ZnBe2Te3 (010) (Cc, no. 9), 6.1-Å-thick slab by r2SCAN+rVV10 → ionization potential (IP) 5.57 eV
vanadium monoselenide (Cmcm, no. 63), Co_V, 1-in-16 replacement by DFT-LDA (remark: doubtful: it includes the strain energy of another functional's geometry) → substitution energy E_sub 0.91 eV